DFT results

Formula  Space group  Method  Incompressibility [GPa]  observed
rhombohedral Co3PdFe3  R3  PET-OMat-S (machine-learned potential)  156  -
rhombohedral Fe2Co2Pd  R3m  MACE-MPA-0 (machine-learned potential)  170  -
cinnabar HgTe  -  r²SCAN  13  HgTe (cubic ZnS type, F-43m): bulk modulus 44 GPa (mean cation polyhedral modulus, equals crystal's by symmetry)
tetragonal ThCu2Si2  P4/nmm  PBEsol  141  -